Simulation summary

zinc-blende GaP (space group F4̄3m), oxygen-on-phosphorus substitution adjacent to hydrogen in an interstitial position, charge +2, atom: Ga with 1 O at 2.06 Å and 3 P at 2.32 to 2.38 Å, 2.1 Å from the defect by r²SCAN ΔSCF (remark: such values missed their lab check, which had only other elements; one k-point can split like atoms by about 0.3 eV) → binding-energy shift of the Ga 2p photoemission peak from its position in the defect-free material 1.00 eV, Ga 2p initial-state CLS vs. defect-free bulk 0.80 eV, core-hole screening component of the gallium 2p XPS chemical shift vs. the defect-free crystal 0.20 eV
amorphous In-Ga oxide (In:Ga = 1:2), Ga atom (bonded to 5 O; to 4 O without the defect; 3.72 Å from the defect) at an O vacancy with one H 2.3 Å away (charge -1; as H on metal; the missing O was bonded to 1 In and 3 Ga; the metals nearest to the vacant site are Ga at 1.6 Å, Ga at 1.7 Å, Ga at 2.3 Å, In at 2.7 Å and Ga at 3.3 Å) by DFT (r2SCAN) (remark: such values missed their lab check; a learned potential made the glass; metals trap two of the electrons, and in HSE06 such forms are almost never as stable as charge +1) → C_Q (e²qQ/h) of ⁷¹Ga -7.1 MHz, quadrupolar asymmetry 0.31
single Sb adatom on the Hf(0001) surface by transition-state theory on RPBE with PBEsol's prefactor (remark: the same calculation in r2SCAN+rVV10 missed its lab check on barriers; the slab's magnetism may be an artefact; only a scale, as the barrier is under 3 kT) → hopping rate per path in the easiest direction at 250 °C 8.9e+10 s⁻¹, hopping rate per path in the easiest direction at 400 °C 1.6e+11 s⁻¹
the gas-phase reaction RuCl3 + H2 → RuHCl2 + HCl by CCSD(T)//PBE0-D3(BJ) (remark: not checked against measurements; the program warned about an electronic state) → reaction enthalpy ΔHr at T = 298 K 2.7 kJ/mol
a-C:H with 36 at.% H (modeled as C₉₆H₅₄), reaction C=C + HCl → C(Cl)-CH of one molecule with one C=C bond, for one 1.36 Å C=C bond taken as typical, the attacked C having 3 C neighbours and the other double-bonded C having 3 C neighbours at 117°, 117° to the bond axis by r²SCAN+rVV10 (remark: the glass is a bond-switching model) → ΔE_ZPE for the reaction (starting from the free gas and the empty glass) 0.20 eV
non-crystalline In-Zn oxide of metal composition In:Zn = 5:1, In atom (with a share of the trapped electrons; neighbours O at 2.19, 2.24, 2.28 and 2.38 Å; nearest metal In at 2.81 Å; 2.91 Å from the defect) at interstitial H (charge -1; as a hydroxyl; nearest metals Zn at 2.4 Å, In at 2.6 Å, In at 2.9 Å, In at 3.0 Å and In at 3.0 Å) by HSE06 ΔSCF on r²SCAN geometries (remark: not checked against measurements; a learned potential made the glass; the structure isn't a minimum in HSE06; it may ionize in a larger cell; metals trap two of the electrons, and in HSE06 such forms are almost never as stable as charge +1; includes a lasting rearrangement of the glass; without the cell's charged background, about 0.2 eV higher per unit of positive charge) → ΔBE(In 3d) relative to the In mean in the defect-free film -0.02 eV
cubic TiN (space group Fm3̄m), cleavage through a sheet of W on Ti sites in the (100) plane, W at 2.79 atoms per nm² = 1 per 4 primitive cells of the plane, no net charge, cut between atomic planes spaced 2.12 Å, Ti+N on both sides, relaxed cleaved surface carrying W by DFT (r2SCAN) → work function (of the face with W) 3.0 eV
gas-phase reaction Sn(CH₃)₄ + HCl → Sn(CH₃)₃Cl + CH₄ by transition-state theory with Eckart tunneling on PBE0-D3(BJ)//ωB97X-D3(BJ) (remark: the same calculation in ωB97M-V missed its lab check on rates) → log10(k∞/cm³ molecule⁻¹ s⁻¹) at 100 °C -22.9, log10(k∞/cm³ molecule⁻¹ s⁻¹) at 200 °C -20.7, log10(k∞/cm³ molecule⁻¹ s⁻¹) at 300 °C -19.3, log10(k∞/cm³ molecule⁻¹ s⁻¹) at 400 °C -18.2
gas-phase reaction RuO(NH₂)F₃ + NH₃ → RuO(NH₂)₂F₂ + HF by ωB97M-V//ωB97X-D3(BJ) → κ_Eckart (highest TS, 100 °C) 1, κ_Eckart (highest TS, 200 °C) 1, κ_Eckart (highest TS, 300 °C) 1, κ_Eckart (highest TS, 400 °C) 1
clean W(110) surface, band of the C-C stretch of CH bonded to two C and W (mixed with the bend of CH bonded to two C and W; the higher in wavenumber of 2 such; 2 modes per cell) at the reacting site after the step RuCp2 → Ru(C5H5)* + C5H5*, cell area 1.1 nm² by DFT-PBEsol (remark: such values missed their lab check in r2SCAN+rVV10; the product may have lower forms) → harmonic freq. (intensity-weighted avg.) 1191 cm⁻¹
gaseous Mo(MeCp)(CO)(NO), name: carbonyl(methylcyclopentadienyl)(nitrosyl)molybdenum by G0W0@ωB97X-D3(BJ)//ωB97X-D3(BJ) (remark: not checked against measurements) → binding energy of occupied level 1, counted from the highest, with levels of like energy grouped 7.1 eV, binding energy of occupied level 2, counted from the highest, with levels of like energy grouped 8.0 eV, binding energy of occupied level 3, counted from the highest, with levels of like energy grouped 9.5 eV, binding energy of occupied level 4, counted from the highest, with levels of like energy grouped 9.8 eV, binding energy of occupied level 5, counted from the highest, with levels of like energy grouped 13.0 eV, binding energy of occupied level 6, counted from the highest, with levels of like energy grouped 13.2 eV
freestanding AlN thin film with (0001) orientation and 6 cation layers derived from the wurtzite structure (P63mc), (2×2) cell, OH⁻(ads) on the (+) face, H⁺(ads) on the (−) face, 1 of each per 33 Å² by r²SCAN on r²SCAN+rVV10 geometries (remark: not checked against measurements; unsure, as the film's gap is nearly or fully closed in r2SCAN+rVV10; it may have no barrier to the lower form; sensitive to the arrangement of H; only metastable) → vacuum level offset ΔE_vac (positive polar face minus negative polar face) -3.53 eV
CaTiO₃ perovskite (1 In replacing Ti, 1 H interstitial, 8-f.u. cell), 0 K clamped monodomain response, lowest-energy atomic arrangement found, zero-stress geometry in P1, axes apc ≤ bpc ≤ cpc by DFT (LDA) (remark: the same calculation in r2SCAN+rVV10 missed its lab check; the cell is polar, so this may be a frozen ferroelectric's response; r2SCAN+rVV10 overestimates undoped CaTiO3's permittivity) → average static permittivity ⟨εs⟩ 103, static k-value in the a direction 68.8, b-axis static dielectric constant 146, static dielectric constant along c 93.1
interstitially incorporated Rh in amorphous GeO₂, q = +1, mean over supercells by r²SCAN+rVV10 on r²SCAN geometries (remark: not checked against measurements; a learned potential made the glass) → activation barrier for moving 10 Å from the ground-state site 1.44 eV
the aqueous cleavage of the Si-Si bond of SiF3-SiH(SiH3)2 (a cluster model of silicon) by HF2⁻, 3 further explicit waters, etchant at 1 mol/L, associative path by PBE0-D3(BJ)/SMD//B3LYP-D4 (remark: this method missed its lab check; in ωB97M-V/SMD it lies below a neighboring minimum, so is no barrier from that side) → first transition-state free energy with respect to infinitely separated reactants (silicon–fluorine bond formation and hydrogen transfer, 25 °C) 31.9 kJ/mol
the aqueous cleavage of the Si-Ge bond of SiH-Ge at a corner of a ten-atom cage cut from silicon and capped with H, as on a (111) face, with Si elsewhere (a cluster model of SiGe) by water, 3 further explicit waters, in pure water, associative path by ωB97M-V/SMD//B3LYP-D4 (remark: this method missed its lab check; the change with temperature is unreliable; rough, as its top isn't a saddle; ωB97M-V's barriers for Ge and SiGe are far above those from measured etch rates) → Δ‡G at 80 °C (greatest increase from the reactants or any preceding local minimum) 123.9 kJ/mol, common logarithm of the transition-state theory (TST) rate per bond per second in pure water at 80 °C -5.5, Δ‡G at 160 °C (greatest increase from the reactants or any preceding local minimum) 135.7 kJ/mol, common logarithm of the transition-state theory (TST) rate per bond per second in pure water at 160 °C -3.4